Computed values

DFT-r2SCAN run on a-InGaZnO (In:Ga:Zn = 2:3:1), O atom (bonded to 1 In, 1 Ga and 1 Zn; 2.92 Å from the defect) at an O vacancy holding one H (charge -1; as H on metal; the missing O was bonded to 1 In, 1 Ga and 2 Zn; nearest metals Zn at 1.8 Å, Zn at 1.9 Å, Ga at 2.1 Å, In at 2.4 Å and In at 3.4 Å) (remark: such values missed their lab check; a learned potential made the glass; metals trap two of the electrons, and in HSE06 such forms are almost never as stable as charge +1) finished: ¹⁷O C_Q = 4.38 MHz, electric field gradient asymmetry parameter = 0.32
HSE06 on r2SCAN geometries run on a-InGaZnO (In:Ga:Zn = 1:2:1), O atom (bonded to 2 In, 1 Ga and 1 Zn at 1.92 to 2.54 Å), undefected host, quenched structure no. 7 (remark: such values missed their lab check; a learned potential made the glass) finished: ¹⁷O C_Q = -2.77 MHz
DFT-r2SCAN run on amorphous indium-gallium oxide (1:5 In:Ga), O atom (bonded to 3 Ga; 2.69 Å from the defect) at an O vacancy holding two H (charge 0; as two H on metals; the missing O was bonded to 1 In and 2 Ga; nearest metals Ga at 2.0 Å, In at 2.0 Å, Ga at 2.4 Å, Ga at 3.0 Å and Ga at 3.2 Å) (remark: such values missed their lab check; a learned potential made the glass) finished: ¹⁷O C_Q = 5.54 MHz, electric field gradient asymmetry parameter = 0.25
LAK on r2SCAN geometries run on amorphous In-Ga-Zn oxide (In:Ga:Zn = 3:2:1), O atom (bonded to 2 In and 1 Ga; 3.15 Å from the defect) at interstitial H (charge -1; as H on metal; nearest metals Zn at 1.7 Å, In at 1.8 Å, In at 2.6 Å, In at 3.3 Å and Ga at 3.7 Å) (remark: such values missed their lab check; a learned potential made the glass; usually not the lowest form at this charge) finished: ¹⁷O C_Q = 5.39 MHz